Relaxed structures from a DFT study of the etch step HF(g) → F (on 1 Y) + H (on 1 O) (HF splitting its H-F bond, starting over Y and O) on fluorinated bixbyite Y2O3(111), with 9.3 F per nm²

They can include metastable forms and reference structures, such as a clean host or a free molecule. Learned potentials proposed many of the starting structures, and made any amorphous part.

A slab (F19HO63Y48), relaxed in r2SCAN+rVV10 with the first 40 atoms held:
131
Lattice="14.9658 0 0 -7.4829 12.9608 0 0 0 25" pbc="T T F"
O -0.028 6.558 6
O -1.793 9.699 6
O 1.81 9.658 6.001
O 3.585 6.307 6.317
O -3.818 6.697 6.316
O 0.222 12.912 6.317
O 9.199 3.11 6.449
O 7.665 6.412 6.45
O 10.955 0.029 6.457
O 5.573 3.434 6.451
O 2.027 3.454 6.459
O 9.457 9.473 6.458
Y -0.003 8.639 6.75
Y 7.278 2.026 6.811
Y 9.565 5.29 6.811
Y 5.596 5.64 6.811
Y -1.866 5.791 6.893
Y 3.394 8.45 6.894
Y -1.538 11.675 6.894
Y 11.103 2.109 7.04
Y 3.754 2.286 7.041
Y 1.62 5.534 7.039
Y 7.582 8.562 7.041
Y -3.504 8.785 7.039
Y 1.873 11.597 7.039
Y 0.318 2.337 7.259
Y -5.621 11.512 7.259
Y 5.294 12.068 7.259
O 1.976 0.774 7.368
O 13.301 1.325 7.368
O 7.161 10.857 7.368
O 5.379 0.816 7.641
O 11.563 4.25 7.64
O 5.496 7.889 7.642
O -0.355 4.382 7.806
O 3.86 10.463 7.806
O -3.515 11.071 7.805
O -1.696 7.598 8.076
O 1.743 7.694 8.076
O -0.058 10.624 8.076
O 7.538 2.296 8.991
O 5.662 5.304 8.976
O 9.225 5.39 8.983
O 11.06 1.9 9.207
O 3.573 2.45 9.221
O 7.794 8.615 9.211
O -4.042 8.637 9.346
O 2.051 12.125 9.332
O 0.328 2.219 9.433
O 1.981 5.16 9.352
O -5.744 11.545 9.417
O 5.404 12.134 9.417
Y 2.067 0.848 9.836
Y 11.043 4.177 9.835
Y 5.819 7.448 9.817
Y 7.195 10.736 9.847
Y 5.585 1.328 9.919
Y 13.178 1.357 9.861
Y 0.019 4.376 10.023
Y -3.711 10.747 9.99
Y 3.688 10.793 9.99
Y 9.124 1.193 10.112
Y 9.359 7.291 10.132
Y 7.476 4.313 10.163
Y 3.924 4.473 10.153
Y 1.851 7.309 10.193
Y -2.109 7.695 10.192
Y 0.235 10.924 10.182
O -3.501 12.881 10.596
O 7.264 0.042 10.736
O -1.95 3.478 10.704
O -0.202 6.56 10.686
O 1.919 9.549 10.692
O 5.447 9.508 10.661
O -1.728 9.84 10.684
F 7.472 12.958 10.684
O 11.286 6.215 10.844
O 3.919 6.679 10.826
O 5.654 3.309 10.926
O 9.342 3.317 10.96
O 7.416 6.409 10.966
O 12.887 0.983 12.121
O 1.926 1.129 12.128
O 7.578 10.676 12.158
O -3.924 10.669 12.308
O 3.763 11.02 12.292
O 9.441 0.95 12.365
O 0.248 4.308 12.362
O 9.381 7.706 12.376
O 5.583 1.139 12.525
O 3.508 4.305 12.456
O 1.82 7.489 12.468
O -1.968 7.663 12.508
O 0.096 10.846 12.491
F 5.672 7.586 12.617
O 7.47 4.271 12.705
F 11.199 4.256 12.701
Y 5.615 9.831 12.817
Y -3.729 12.948 12.802
Y -0.014 0.065 12.897
Y -1.709 3.142 12.914
Y -0.079 6.511 12.937
Y 1.906 9.709 12.941
Y -1.844 9.797 12.929
Y 7.414 0.024 12.964
Y 3.665 6.471 13.014
Y -3.743 6.552 13.03
Y 9.288 3.131 13.098
Y 5.507 3.238 13.066
Y 7.555 6.42 13.098
Y 11.226 0.015 13.256
Y 1.759 2.995 13.33
Y 9.311 9.745 13.252
O -0.119 1.977 13.857
F -1.84 5.329 13.924
F 3.814 8.738 13.902
F -0.011 8.671 14.015
F -1.987 11.836 13.975
F 5.746 11.855 14.01
F -5.713 11.967 14.012
F 3.666 1.996 14.122
F 11.275 2.136 14.14
F 5.501 5.492 14.071
F 9.426 5.51 14.104
F 7.431 8.688 14.124
F 7.63 1.992 14.184
F -3.846 8.648 14.231
F 2.011 11.81 14.22
F 1.846 5.875 14.479
H 1.859 4.814 15.198
F 1.871 3.831 15.498

A slab (F19HO63Y48), relaxed in r2SCAN+rVV10 with the first 40 atoms held:
131
Lattice="14.9658 0 0 -7.4829 12.9608 0 0 0 25" pbc="T T F"
O -0.028 6.558 6
O -1.793 9.699 6
O 1.81 9.658 6.001
O 3.585 6.307 6.317
O -3.818 6.697 6.316
O 0.222 12.912 6.317
O 9.199 3.11 6.449
O 7.665 6.412 6.45
O 10.955 0.029 6.457
O 5.573 3.434 6.451
O 2.027 3.454 6.459
O 9.457 9.473 6.458
Y -0.003 8.639 6.75
Y 7.278 2.026 6.811
Y 9.565 5.29 6.811
Y 5.596 5.64 6.811
Y -1.866 5.791 6.893
Y 3.394 8.45 6.894
Y -1.538 11.675 6.894
Y 11.103 2.109 7.04
Y 3.754 2.286 7.041
Y 1.62 5.534 7.039
Y 7.582 8.562 7.041
Y -3.504 8.785 7.039
Y 1.873 11.597 7.039
Y 0.318 2.337 7.259
Y -5.621 11.512 7.259
Y 5.294 12.068 7.259
O 1.976 0.774 7.368
O 13.301 1.325 7.368
O 7.161 10.857 7.368
O 5.379 0.816 7.641
O 11.563 4.25 7.64
O 5.496 7.889 7.642
O -0.355 4.382 7.806
O 3.86 10.463 7.806
O -3.515 11.071 7.805
O -1.696 7.598 8.076
O 1.743 7.694 8.076
O -0.058 10.624 8.076
O 7.546 2.288 8.984
O 5.667 5.306 8.975
O 9.225 5.397 8.98
O 11.055 1.891 9.202
O 3.576 2.444 9.218
O 7.792 8.62 9.213
O -4.041 8.641 9.347
O 2.051 12.116 9.338
O 0.322 2.218 9.429
O 1.984 5.154 9.353
O -5.746 11.556 9.422
O 5.414 12.132 9.424
Y 11.039 4.178 9.829
Y 5.815 7.447 9.823
Y 2.063 0.866 9.859
Y 5.586 1.319 9.909
Y 13.177 1.356 9.859
Y 7.2 10.741 9.862
Y 0.006 4.378 10.006
Y -3.713 10.751 9.99
Y 3.693 10.788 9.994
Y 9.123 1.188 10.111
Y 7.486 4.317 10.149
Y 3.934 4.458 10.147
Y 9.359 7.298 10.132
Y 1.858 7.303 10.198
Y -2.105 7.696 10.195
Y 0.239 10.915 10.186
O -3.512 12.885 10.602
F 0.006 0.015 10.72
O 7.258 0.034 10.739
O -1.971 3.473 10.679
O -0.193 6.565 10.686
O 1.925 9.54 10.699
O 5.45 9.504 10.671
O -1.73 9.842 10.688
O 11.285 6.219 10.842
O 3.916 6.655 10.845
O 5.685 3.294 10.903
O 9.344 3.311 10.953
O 7.416 6.416 10.962
O 12.892 0.994 12.13
O 1.955 1.213 12.185
O 7.58 10.684 12.17
O 0.18 4.283 12.294
O -3.928 10.678 12.309
O 3.765 11.019 12.298
O 9.436 0.946 12.367
O 3.56 4.241 12.421
O 9.38 7.717 12.376
O 5.564 1.136 12.535
O 1.823 7.481 12.497
O -1.962 7.659 12.509
O 0.099 10.841 12.498
F 5.658 7.574 12.64
O 7.487 4.286 12.687
F 11.187 4.267 12.692
Y 5.617 9.828 12.828
Y -3.741 12.947 12.798
Y 0.006 0.126 12.931
Y -1.738 3.148 12.894
Y -0.068 6.481 12.939
Y 1.912 9.7 12.949
Y -1.843 9.791 12.935
Y 7.407 0.018 12.963
Y 5.552 3.241 13.043
Y 3.635 6.407 13.032
Y -3.743 6.561 13.029
Y 9.291 3.13 13.09
Y 7.555 6.433 13.094
Y 11.227 0.012 13.258
Y 9.306 9.755 13.252
Y 1.706 3.174 13.376
O -0.129 2.042 13.881
F -1.847 5.323 13.923
F 3.81 8.732 13.917
F -0.01 8.662 14.025
F -1.99 11.833 13.979
F 5.754 11.873 14.014
F -5.704 11.989 14.02
F 11.258 2.141 14.135
F 5.499 5.462 14.077
F 9.425 5.524 14.108
F 7.431 8.692 14.13
F 7.608 2.01 14.163
F 1.796 5.424 14.177
F -3.838 8.658 14.226
F 2.013 11.815 14.227
F 3.776 2.006 14.302
H 3.006 2.492 15.414
F 2.233 2.992 15.746

A slab (F19HO63Y48), relaxed in r2SCAN+rVV10 with the first 40 atoms held:
131
Lattice="14.9658 0 0 -7.4829 12.9608 0 0 0 25" pbc="T T F"
O -0.028 6.558 6
O -1.793 9.699 6
O 1.81 9.658 6.001
O 3.585 6.307 6.317
O -3.818 6.697 6.316
O 0.222 12.912 6.317
O 9.199 3.11 6.449
O 7.665 6.412 6.45
O 10.955 0.029 6.457
O 5.573 3.434 6.451
O 2.027 3.454 6.459
O 9.457 9.473 6.458
Y -0.003 8.639 6.75
Y 7.278 2.026 6.811
Y 9.565 5.29 6.811
Y 5.596 5.64 6.811
Y -1.866 5.791 6.893
Y 3.394 8.45 6.894
Y -1.538 11.675 6.894
Y 11.103 2.109 7.04
Y 3.754 2.286 7.041
Y 1.62 5.534 7.039
Y 7.582 8.562 7.041
Y -3.504 8.785 7.039
Y 1.873 11.597 7.039
Y 0.318 2.337 7.259
Y -5.621 11.512 7.259
Y 5.294 12.068 7.259
O 1.976 0.774 7.368
O 13.301 1.325 7.368
O 7.161 10.857 7.368
O 5.379 0.816 7.641
O 11.563 4.25 7.64
O 5.496 7.889 7.642
O -0.355 4.382 7.806
O 3.86 10.463 7.806
O -3.515 11.071 7.805
O -1.696 7.598 8.076
O 1.743 7.694 8.076
O -0.058 10.624 8.076
O 7.544 2.291 8.983
O 5.673 5.311 8.972
O 9.228 5.401 8.978
O 11.057 1.894 9.201
O 3.568 2.448 9.22
O 7.796 8.622 9.209
O 2.055 12.118 9.33
O 0.315 2.214 9.428
O 1.978 5.153 9.357
O -4.034 8.647 9.354
O -5.743 11.551 9.42
O 5.404 12.135 9.418
Y 13.175 1.357 9.847
Y 11.032 4.185 9.822
Y 5.818 7.449 9.821
Y 7.196 10.737 9.838
Y 2.057 0.867 9.861
Y 5.586 1.321 9.921
Y 0.018 4.361 10.027
Y -3.71 10.76 9.998
Y 3.69 10.787 9.989
Y 9.123 1.187 10.103
Y 3.938 4.469 10.139
Y 9.364 7.302 10.131
Y 7.483 4.317 10.151
Y 1.85 7.305 10.197
Y -2.098 7.695 10.2
Y 0.24 10.916 10.182
O -3.531 12.902 10.619
O 7.267 0.03 10.724
O -1.98 3.477 10.677
O -0.194 6.534 10.709
O 1.923 9.545 10.692
O 5.459 9.512 10.665
O -1.727 9.843 10.691
F 7.476 12.956 10.673
O 11.288 6.224 10.841
O 3.913 6.678 10.823
O 5.679 3.301 10.899
O 9.343 3.31 10.948
O 7.422 6.418 10.959
O 12.939 1.005 12.129
O 1.865 1.182 12.209
O 7.578 10.719 12.171
O -3.926 10.688 12.318
O 3.77 11.027 12.286
O 9.448 0.944 12.358
O 0.159 4.205 12.356
O 3.576 4.287 12.404
O 9.384 7.726 12.372
O 5.593 1.132 12.49
O 1.818 7.502 12.48
O -1.953 7.661 12.516
O 0.101 10.844 12.497
F 5.668 7.585 12.61
O 7.488 4.285 12.681
F 11.185 4.27 12.671
Y 3.74 0.033 12.822
Y 5.612 9.826 12.822
Y 0.012 0.021 12.872
Y -1.784 3.173 12.868
Y 1.908 9.705 12.946
Y -1.839 9.798 12.937
Y 7.411 0.021 12.952
Y 5.54 3.235 13.045
Y 3.647 6.441 13.019
Y -0.052 6.465 12.958
Y -3.74 6.572 13.029
Y 9.283 3.13 13.084
Y 7.554 6.428 13.091
Y 11.238 0.014 13.254
Y 9.322 9.754 13.26
Y 1.848 3.204 13.452
F -1.869 5.323 13.917
F 3.818 8.738 13.903
F -0.003 8.664 14.026
F -1.987 11.852 13.969
F 5.743 11.851 14.004
F -5.722 11.967 14.032
O -0.332 1.887 14.087
F 3.754 2.062 14.093
F 11.26 2.153 14.111
F 1.847 5.498 14.135
F 5.515 5.49 14.056
F 9.431 5.522 14.095
F 7.426 8.703 14.11
F 7.613 2.004 14.156
F -3.842 8.659 14.23
F 2.038 11.817 14.223
H 0.089 2.163 14.93
F 1.431 3.03 15.486
